Na2SnF6 (P42/mnm), neutral F interstitial, 36-atom cell, from the pure elements by DFT-r2SCAN -> defect formation energy 0.62 eV
ordered Cd₀.₆Zn₀.₄Te (I-4m2, #119), neutral Zn_Te (site 3 of 3), relative to the pure elements, supercell of 30 atoms by DFT-r2SCAN -> defect formation energy 3.37 eV
As1 Se3 Y4 (Pm-3m, #221), neutral Asᵢ, relative to the pure elements, supercell of 32 atoms by DFT-PBEsol -> defect formation energy 3.00 eV
CaYIr4 (F-43m), neutral Ir-on-Y antisite, 24-atom cell, from the pure elements by DFT-PBEsol -> defect formation energy 4.57 eV